Computed values

## PtPdEu (Imma)
r2SCAN results
interband contribution to ε2 at 3 eV: 11
interband contribution to ε2 at 5 eV: 6.0